formula, case, functional, remark, "Zn 1s binding energy shift in the initial-state approximation, relative to the Zn mean in the pristine film [eV]", initial-state ΔBE(Zn 1s) vs. the same atom without the defect [eV]
InGaZnO₄ in the amorphous phase, "Zn atom (bonded to 3 O and 1 H; to 4 O without the defect; 1.74 Å from the defect) at interstitial H (charge -1; as H on metal; nearest metals Ga at 1.7 Å, Zn at 1.7 Å, Ga at 3.0 Å, In at 3.3 Å and Ga at 3.4 Å)", r²SCAN, "not checked against measurements; a learned potential made the glass; the structure isn't a minimum in HSE06; usually not the lowest form at this charge; without the cell's charged background, about 0.2 eV higher per unit of positive charge; with the core hole its sign may differ", 0.61, 0.16